Compound, Space group, Case, Method, Density of states within about 0.2 eV of the Fermi energy [states/eV per atom], Total energy per atom referenced to zero strain [meV per atom], σ_uniaxial (tensile > 0) [GPa]
Ba4SiGe3, Cm, +0.8% uniaxial strain along [010], r²SCAN, 0.280, 0.352, 0.438